First-principles data

Crystal	Symmetry	System	Theory	Remark	Result
(100) B5P2AsSb2 surface	C2	11.5 Å thick film	r²SCAN	-	electron affinity χ 4.4 eV
SrPtGa6	P4/mmm	neutral antisite Ga on the Pt sublattice, 32-atom supercell	MGGAC	doubtful	density of states within about 0.4 eV of the Fermi energy 0.239 states/eV per atom